PBEsol run on ordered Ta0.75Nb0.25 (010) surface in Cmmm, 9.4 Å film finished: near-Fermi-level density of states (DOS, window half-width ≈ 0.2 eV) = 1.375 states/eV per atom
PBEsol run on niggliite (PtSn), (10-10) slab, 3.6 Å film finished: near-Fermi-level density of states (DOS, window half-width ≈ 0.2 eV) = 0.520 states/eV per atom
PBEsol run on NiAl5 in C2/m, (100) surface, 13.3 Å film finished: near-Fermi-level density of states (DOS, window half-width ≈ 0.2 eV) = 0.445 states/eV per atom
PBE run on WNbSi4 in I41/amd, (001) surface, 8.0 Å film finished: near-Fermi-level density of states (DOS, window half-width ≈ 0.2 eV) = 0.424 states/eV per atom